First-principles data

1. interstitial oxygen in amorphous indium gallium oxide (In:Ga = 1:1), at a site where it rests at charge 0 as a peroxide ion, with O bonded to In at 2.19 Å, In at 2.24 Å, Ga at 2.33 Å, and O bonded to Ga at 1.87 Å, In at 2.36 Å, Fermi level at the conduction band minimum, against ½O2: r2SCAN (remark: a learned potential made the glass; not checked against measurements, and a related check on crystals missed; a single hole may be bound too weakly; one site in one model) formation energy (charge -1) 0.32 eV
2. rutile TiO<sub>2</sub> supercell (8 formula units) with 3 Ga and 3 Ta substituting for Ti atoms, a single stress-free quasirandom cell of Imm2 symmetry, ideal rutile axes ordered so that a ≤ b: PBEsol on r²SCAN+rVV10 geometries (remark: not checked against measurements) mean Born effective charge of Ga along a 3.68 e, mean Born effective charge of Ga along b 3.68 e, mean Born effective charge of Ga along c 4.17 e, mean Born effective charge of Ti along a 5.68 e, mean Born effective charge of Ti along b 5.68 e, mean Born effective charge of Ti along c 5.96 e
3. wurtzite GaN (P63mc), Sb on Ga's site, in its lowest form at each charge: HSEsol (remark: not checked against measurements) transition level above valence band (+1/0) 2.76 eV, pressure coefficient of the transition level's height above the valence band (+1/0) 8 meV/GPa, pressure coefficient of the transition level's depth below the conduction band (+1/0) 29 meV/GPa
4. short-circuited Mo(110)/Hf<sub>0.5</sub>Zr<sub>0.5</sub>O<sub>2</sub>(001)/Mo(110) capacitor with a polar Pca2_1 film, 8 cation planes thick, ordered alloy, bcc Mo strained to fit the film, abrupt single-domain model, polarization counted from cubic fluorite, with Ti in place of all the outermost cations at its top interface, polarized toward the top interface: r²SCAN+rVV10 (remark: not checked against measurements) shift of the top interface's electron barrier from the stoichiometric interface's 0.59 eV
5. polar orthorhombic (Pca21) HfO2 with In on 18.8% of the cation sites and compensating vacancies on 4.69% of the O sites, stress-free, one quasi-random Hf26In6O61 cell, uniform polarization reversal with the polar and spacer layers swapping roles: HSE06 on r²SCAN+rVV10 geometries calculated band gap (at the transition state) 4.43 eV
6. gas-phase reaction HfCl4(SMe2) → HfCl4 + Me2S: PBE0-D3(BJ) (remark: not checked against measurements) bond dissociation enthalpy at 298 K 76.5 kJ/mol, reaction entropy at 298 K and 1 bar 152 J/(mol K)
7. gaseous Al(NEt2), name: (diethylamido)aluminium: ωB97X-D3(BJ) zero-point energy 3.794 eV
8. SiH3Cl adsorbed on Si-terminated NbSi2(10-12): detailed balance with unit sticking on rev-vdW-DF2 (remark: this method missed its lab check on binding energies; some starts fell apart, so it may be short-lived) log10 of the desorption rate constant in s⁻¹ (200 °C) 6.2, log10 of the desorption rate constant in s⁻¹ (300 °C) 8.0, log10 of the desorption rate constant in s⁻¹ (400 °C) 9.2